Computed values

## NdPd3H4 (Cmm2)
r2SCAN+rVV10 results
enthalpy of formation: -0.45 eV per atom